First-principles data

Formula  Space group  System  Functional  Density of states within about 0.4 eV of the Fermi level [states/eV per atom]
CuCo2Te4  I41/amd  neutral Cu-on-Co antisite, 28-atom cell  r²SCAN  0.424
Y2RuAgC  P4/mmm  -  HISS  0.363